DFT results

Q: What does HSE give for Zr₃Ti₃Sn₂P (P6̄2m, no. 189)?
A: The formation energy is -0.86 eV/atom.

Task: estimate the SCAN+rVV10 result for Rb₂BaSrSb₂ (P4̄m2, no. 115).
Answer: formation energy -0.79 eV/atom

Q: What does r²SCAN give for Sc2GaZr3N6 (C2/m)?
A: The formation energy is -1.69 eV/atom.

Task: estimate the optB88-vdW result for PoGa₂S₄ (I4/m, no. 87).
Answer: formation energy -0.73 eV/atom

Task: estimate the SevenNet-0 (machine-learned potential) result for Sc₆Al₂NO (Fm3̄m, no. 225).
Answer: formation energy -1.40 eV/atom

Q: What does optB88-vdW give for Zn₂GaAl₂ (P3̄m1, no. 164)?
A: The formation energy is 0.09 eV/atom.

Task: estimate the GGA-PBEsol result for HfTi₂Cr (Immm, no. 71).
Answer: formation energy 0.04 eV/atom

Q: What does LDA give for Sc₃HfGa₂C₂ (P3m1, no. 156)?
A: The formation energy is -0.64 eV/atom.

Task: estimate the LAK result for Hf₆Mo₃TlIn₂ (Cmmm, no. 65) (remark: doubtful: it includes the strain energy of another functional's geometry).
Answer: formation energy -0.15 eV/atom

Q: What does GGA-PBEsol give for AuAlS₂ (I4̄2d, no. 122)?
A: The formation energy is -0.61 eV/atom.

Q: What does GGA-PBEsol give for Al₃Co₂ (P3̄m1, no. 164)?
A: The formation energy is -0.45 eV/atom.

Task: estimate the TPSS result for Zr₂NiZn (P4/mmm, no. 123).
Answer: formation energy -0.30 eV/atom